Ge12Se88 glass; r2SCAN+rVV10 (remark: a learned potential made the glass; this method failed its lab check; its conductivities tend to be low); Allen–Feldman κ at 600 K 0.128 W/m-K
AlSiOxNy glass (Al:Si = 60:40, O:N = 73:27); r2SCAN+rVV10 (remark: a learned potential made the glass; this method failed its lab check; its conductivities tend to be low); Allen–Feldman κ at 100 K 0.500 W/m-K; Allen–Feldman κ at 150 K 0.784 W/m-K; Allen–Feldman κ at 200 K 1.00 W/m-K; Allen–Feldman κ at 250 K 1.16 W/m-K; Allen–Feldman κ at 400 K 1.43 W/m-K; Allen–Feldman κ at 500 K 1.52 W/m-K
Zr0.36La0.26Si0.26Hf0.12O1.87 glass; r2SCAN+rVV10 (remark: a learned potential made the glass; this method failed its lab check; its conductivities tend to be low); Allen–Feldman κ at 100 K 0.394 W/m-K; Allen–Feldman κ at 150 K 0.538 W/m-K; Allen–Feldman κ at 200 K 0.641 W/m-K; Allen–Feldman κ at 250 K 0.712 W/m-K; Allen–Feldman κ at 400 K 0.828 W/m-K; Allen–Feldman κ at 500 K 0.864 W/m-K
Al0.51Si0.49O1.745 glass; r2SCAN+rVV10 (remark: a learned potential made the glass; this method failed its lab check; its conductivities tend to be low); Allen–Feldman κ at 600 K 1.27 W/m-K
Al0.56Zr0.39Hf0.05O1.72 glass; r2SCAN+rVV10 (remark: a learned potential made the glass; this method failed its lab check; its conductivities tend to be low); Allen–Feldman κ at 600 K 1.28 W/m-K
In0.71Zn0.29O1.35 glass; r2SCAN+rVV10 (remark: a learned potential made the glass; this method failed its lab check; its conductivities tend to be low); Allen–Feldman κ at 600 K 0.911 W/m-K
Hf0.7Al0.23Ta0.07O1.92 glass; r2SCAN+rVV10 (remark: a learned potential made the glass; this method failed its lab check; its conductivities tend to be low); Allen–Feldman κ at 100 K 0.386 W/m-K; Allen–Feldman κ at 150 K 0.540 W/m-K; Allen–Feldman κ at 200 K 0.661 W/m-K; Allen–Feldman κ at 250 K 0.751 W/m-K; Allen–Feldman κ at 400 K 0.901 W/m-K; Allen–Feldman κ at 500 K 0.949 W/m-K
Ta0.47Bi0.19Hf0.18Ti0.16O2.14 glass; r2SCAN+rVV10 (remark: a learned potential made the glass; this method failed its lab check; its conductivities tend to be low); Allen–Feldman κ at 100 K 0.343 W/m-K; Allen–Feldman κ at 150 K 0.468 W/m-K; Allen–Feldman κ at 200 K 0.562 W/m-K; Allen–Feldman κ at 250 K 0.633 W/m-K; Allen–Feldman κ at 400 K 0.752 W/m-K; Allen–Feldman κ at 500 K 0.791 W/m-K
As10Ge24Sb8Te58 glass; r2SCAN+rVV10 (remark: a learned potential made the glass; this method failed its lab check; its conductivities tend to be low); Allen–Feldman κ at 100 K 0.130 W/m-K; Allen–Feldman κ at 150 K 0.135 W/m-K; Allen–Feldman κ at 200 K 0.137 W/m-K; Allen–Feldman κ at 250 K 0.138 W/m-K; Allen–Feldman κ at 400 K 0.139 W/m-K; Allen–Feldman κ at 500 K 0.139 W/m-K
amorphous La59Nb41 oxide; r2SCAN+rVV10 (remark: a learned potential made the glass; this method failed its lab check; its conductivities tend to be low); Allen–Feldman κ at 600 K 0.792 W/m-K
Ge35Se21Te44 glass; r2SCAN+rVV10 (remark: a learned potential made the glass; this method failed its lab check; its conductivities tend to be low); Allen–Feldman κ at 600 K 0.140 W/m-K
Hf0.55Ti0.3Y0.15O1.925 glass; r2SCAN+rVV10 (remark: a learned potential made the glass; this method failed its lab check; its conductivities tend to be low); Allen–Feldman κ at 600 K 1.03 W/m-K
(La2O3)0.13(B2O3)0.24(SiO2)0.1(MgO)0.53 glass; r2SCAN+rVV10 (remark: a learned potential made the glass; this method failed its lab check; its conductivities tend to be low); Allen–Feldman κ at 600 K 0.848 W/m-K
HfMgOxNy glass (Hf:Mg = 84:16, O:N = 51:49); r2SCAN+rVV10 (remark: a learned potential made the glass; this method failed its lab check; its conductivities tend to be low); Allen–Feldman κ at 600 K 0.927 W/m-K
Al0.73Si0.22Ba0.05O1.585 glass; r2SCAN+rVV10 (remark: a learned potential made the glass; this method failed its lab check; its conductivities tend to be low); Allen–Feldman κ at 600 K 1.42 W/m-K
amorphous Y41Si22Lu21Hf16 oxide; r2SCAN+rVV10 (remark: a learned potential made the glass; this method failed its lab check; its conductivities tend to be low); Allen–Feldman κ at 600 K 0.799 W/m-K
Ta0.53Bi0.47O2.03 glass; r2SCAN+rVV10 (remark: a learned potential made the glass; this method failed its lab check; its conductivities tend to be low); Allen–Feldman κ at 100 K 0.320 W/m-K; Allen–Feldman κ at 150 K 0.428 W/m-K; Allen–Feldman κ at 200 K 0.507 W/m-K; Allen–Feldman κ at 250 K 0.565 W/m-K; Allen–Feldman κ at 400 K 0.660 W/m-K; Allen–Feldman κ at 500 K 0.690 W/m-K
Ga11Ge40Se49 glass; r2SCAN+rVV10 (remark: a learned potential made the glass; this method failed its lab check; its conductivities tend to be low); Allen–Feldman κ at 600 K 0.221 W/m-K
Ge22In14S58Se6 glass; r2SCAN+rVV10 (remark: a learned potential made the glass; this method failed its lab check; its conductivities tend to be low); Allen–Feldman κ at 600 K 0.221 W/m-K
amorphous In52Ga48 oxide; r2SCAN+rVV10 (remark: a learned potential made the glass; this method failed its lab check; its conductivities tend to be low); Allen–Feldman κ at 600 K 0.895 W/m-K
HfSiAlOxNy glass (Hf:Si:Al = 55:34:11, O:N = 50:50); r2SCAN+rVV10 (remark: a learned potential made the glass; this method failed its lab check; its conductivities tend to be low); Allen–Feldman κ at 600 K 0.869 W/m-K
amorphous Si22In17Te61; r2SCAN+rVV10 (remark: a learned potential made the glass; this method failed its lab check; its conductivities tend to be low); Allen–Feldman κ at 100 K 0.109 W/m-K; Allen–Feldman κ at 150 K 0.113 W/m-K; Allen–Feldman κ at 200 K 0.115 W/m-K; Allen–Feldman κ at 250 K 0.116 W/m-K; Allen–Feldman κ at 400 K 0.117 W/m-K; Allen–Feldman κ at 500 K 0.118 W/m-K
Ti0.53Ta0.3Al0.17O2.065 glass; r2SCAN+rVV10 (remark: a learned potential made the glass; this method failed its lab check; its conductivities tend to be low); Allen–Feldman κ at 600 K 1.09 W/m-K
In0.39Sn0.38Ga0.23O1.69 glass; r2SCAN+rVV10 (remark: a learned potential made the glass; this method failed its lab check; its conductivities tend to be low); Allen–Feldman κ at 100 K 0.444 W/m-K; Allen–Feldman κ at 150 K 0.588 W/m-K; Allen–Feldman κ at 200 K 0.688 W/m-K; Allen–Feldman κ at 250 K 0.758 W/m-K; Allen–Feldman κ at 400 K 0.866 W/m-K; Allen–Feldman κ at 500 K 0.899 W/m-K